Simulation summary

orthorhombic PbW₆Ge₂P₃ (space group Cmm2)
functional: PET-OMAD-S (machine-learned potential)
transverse elastic wave velocity in the polycrystal: 2.820 km s⁻¹
ΘD (elastic): 371.0 K

monoclinic Al₂Ga₂Cd₃ZnCa₂ (space group C2)
functional: PET-OMat-S (machine-learned potential)
transverse elastic wave velocity in the polycrystal: 2.208 km s⁻¹
ΘD (elastic): 260.8 K

TiNb2Co6Ga3 (space group Immm)
functional: MACE-MPA-0 (machine-learned potential)
transverse elastic wave velocity in the polycrystal: 2.731 km s⁻¹
ΘD (elastic): 390.7 K

orthorhombic TiAgCuFr₂Se₄ (space group C222)
functional: HISS+SOC
transverse elastic wave velocity in the polycrystal: 1.582 km s⁻¹
ΘD (elastic): 167.2 K

orthorhombic gallium tantalate (space group Cmmm)
functional: DFT-PBEsol
transverse elastic wave velocity in the polycrystal: 3.565 km s⁻¹
ΘD (elastic): 533.8 K

rhombohedral Pb₄KCs₃O₆ (space group R3)
functional: MACE-MPA-0 (machine-learned potential)
transverse elastic wave velocity in the polycrystal: 1.270 km s⁻¹
ΘD (elastic): 140.1 K

monoclinic Sc₃Rb₃TeSe₅ (space group Cm)
functional: PET-MAD-S 1.6 (machine-learned potential)
transverse elastic wave velocity in the polycrystal: 2.436 km s⁻¹
ΘD (elastic): 262.5 K

monoclinic Li₃TlKI₅ (space group Cm)
functional: MACE-MPA-0 (machine-learned potential)
transverse elastic wave velocity in the polycrystal: 0.904 km s⁻¹
ΘD (elastic): 91.76 K

Pd3PtNi4Ge2Si2 (space group I4mm)
functional: MACE-MPA-0 (machine-learned potential)
transverse elastic wave velocity in the polycrystal: 2.021 km s⁻¹
ΘD (elastic): 286.4 K

orthorhombic GaAl₃Rb₄Si₂Ge₂ (space group Imm2)
functional: PET-MAD-S 1.6 (machine-learned potential)
transverse elastic wave velocity in the polycrystal: 2.761 km s⁻¹
ΘD (elastic): 291.7 K

Mg2CdSe2Te (space group Cmc21)
functional: DFT-PBEsol
transverse elastic wave velocity in the polycrystal: 1.784 km s⁻¹
ΘD (elastic): 195.1 K

triclinic InZnAgSeS₂ (space group P1)
functional: SevenNet-0+D3(BJ) (machine-learned potential)
transverse elastic wave velocity in the polycrystal: 1.649 km s⁻¹
ΘD (elastic): 193.4 K

monoclinic Gd₄O₄SeS (space group C2/m)
functional: MACE-MPA-0 (machine-learned potential)
transverse elastic wave velocity in the polycrystal: 2.797 km s⁻¹
ΘD (elastic): 355.2 K

trigonal BAl₂P₂As (space group P3m1)
functional: DFT-PBEsol
transverse elastic wave velocity in the polycrystal: 4.084 km s⁻¹
ΘD (elastic): 514.3 K

orthorhombic Li₂SiSSe₂ (space group Cmc2₁)
functional: DFT-PBEsol
transverse elastic wave velocity in the polycrystal: 2.025 km s⁻¹
ΘD (elastic): 243.9 K

BaPb5Sr2Ta4O18 (space group P-6)
functional: SevenNet-0 (machine-learned potential)
transverse elastic wave velocity in the polycrystal: 1.788 km s⁻¹
ΘD (elastic): 234.7 K

tetragonal Cd₄MgSeS₄ (space group I-4)
functional: DFT-PBEsol
transverse elastic wave velocity in the polycrystal: 1.940 km s⁻¹
ΘD (elastic): 223.0 K

orthorhombic AuRhWV (space group Pmmm)
functional: DFT-r2SCAN
transverse elastic wave velocity in the polycrystal: 2.882 km s⁻¹
ΘD (elastic): 390.6 K

monoclinic Ta₂ScLuO₈ (space group P2)
functional: DFT-r2SCAN
transverse elastic wave velocity in the polycrystal: 2.947 km s⁻¹
ΘD (elastic): 427.7 K

monoclinic PtPdAs₄ (space group P2₁/c)
functional: PET-OMAD-S (machine-learned potential)
transverse elastic wave velocity in the polycrystal: 2.680 km s⁻¹
ΘD (elastic): 339.7 K

InAsO4 (space group Cmcm)
functional: DFT-HSE06
transverse elastic wave velocity in the polycrystal: 2.931 km s⁻¹
ΘD (elastic): 410.3 K

RbScF2BrCl (space group I4/mmm)
functional: PET-MAD-S 1.6 (machine-learned potential)
transverse elastic wave velocity in the polycrystal: 2.596 km s⁻¹
ΘD (elastic): 297.1 K

monoclinic PtPdSr₆Ba₄ (space group C2/m)
functional: PET-OMAD-S (machine-learned potential)
transverse elastic wave velocity in the polycrystal: 1.505 km s⁻¹
ΘD (elastic): 137.1 K

Ba4Zn4SiGePb2 (space group Imm2)
functional: SevenNet-l3i5 (machine-learned potential)
transverse elastic wave velocity in the polycrystal: 1.583 km s⁻¹
ΘD (elastic): 167.4 K

trigonal Al₂GaAs₃ (space group P31m)
functional: DFT-PBEsol
transverse elastic wave velocity in the polycrystal: 3.051 km s⁻¹
ΘD (elastic): 356.5 K

orthorhombic ZnPtLa₂ (space group Amm2)
functional: DFT-HSE06
transverse elastic wave velocity in the polycrystal: 1.274 km s⁻¹
ΘD (elastic): 142.9 K

triclinic KCs₃H₄O₄ (space group P1)
functional: DFT-PBEsol
transverse elastic wave velocity in the polycrystal: 1.626 km s⁻¹
ΘD (elastic): 211.6 K

KNa5H4F2 (space group Cm)
functional: DFT-PBEsol
transverse elastic wave velocity in the polycrystal: 3.213 km s⁻¹
ΘD (elastic): 434.0 K

monoclinic ScY₇O₄ (space group C2)
functional: MACE-MPA-0 (machine-learned potential)
transverse elastic wave velocity in the polycrystal: 2.889 km s⁻¹
ΘD (elastic): 355.8 K

orthorhombic NiPtRu₂ (space group Cmmm)
functional: DFT-HSE06
transverse elastic wave velocity in the polycrystal: 3.268 km s⁻¹
ΘD (elastic): 459.5 K

rhombohedral InNi₂Fe₂ (space group R-3m)
functional: DFT-PBEsol
transverse elastic wave velocity in the polycrystal: 2.077 km s⁻¹
ΘD (elastic): 300.7 K

cubic In₃AlSe₄ (space group Pm-3m)
functional: DFT-PBEsol
transverse elastic wave velocity in the polycrystal: 1.395 km s⁻¹
ΘD (elastic): 164.3 K